At the r²SCAN level, titanium gallium carbide (Ti3GaC2) (space group P63/mmc) shows an intensity reflection coefficient at 450 nm of 49 %, an intensity reflection coefficient at 550 nm of 50 %, an intensity reflection coefficient at 633 nm of 49 % and an intensity reflection coefficient at 650 nm of 50 %.
According to r²SCAN, tantalum boride (Ta3B4) (space group Immm) has an intensity reflection coefficient at 450 nm of 49 %, an intensity reflection coefficient at 550 nm of 51 %, an intensity reflection coefficient at 633 nm of 56 % and an intensity reflection coefficient at 650 nm of 57 %.
At the r²SCAN level, TiRh6Ir (space group Fm-3m) shows an intensity reflection coefficient at 450 nm of 72 %, an intensity reflection coefficient at 550 nm of 73 %, an intensity reflection coefficient at 633 nm of 78 % and an intensity reflection coefficient at 650 nm of 77 %.
At the r²SCAN level, intermetallic LaRhCuZn (space group R3m) shows an intensity reflection coefficient at 450 nm of 55 %, an intensity reflection coefficient at 550 nm of 56 %, an intensity reflection coefficient at 633 nm of 58 % and an intensity reflection coefficient at 650 nm of 57 %.
According to r²SCAN, nickel phosphide (Ni5P2) (space group Ibam) has an intensity reflection coefficient at 450 nm of 46 %, an intensity reflection coefficient at 550 nm of 55 %, an intensity reflection coefficient at 633 nm of 58 % and an intensity reflection coefficient at 650 nm of 59 %.
According to r²SCAN, scandium bismuth phosphide (Sc6BiP4) (space group Cmcm) has an intensity reflection coefficient at 450 nm of 42 %, an intensity reflection coefficient at 550 nm of 43 %, an intensity reflection coefficient at 633 nm of 42 % and an intensity reflection coefficient at 650 nm of 41 %.
According to r²SCAN, intermetallic Ba4Au9Al13 (space group P-6m2) has an intensity reflection coefficient at 450 nm of 50 %, an intensity reflection coefficient at 550 nm of 54 %, an intensity reflection coefficient at 633 nm of 62 % and an intensity reflection coefficient at 650 nm of 63 %.
At the r²SCAN level, Cu3GeS4 (space group I-42m) shows an intensity reflection coefficient at 450 nm of 19 %, an intensity reflection coefficient at 550 nm of 24 %, an intensity reflection coefficient at 633 nm of 19 % and an intensity reflection coefficient at 650 nm of 18 %.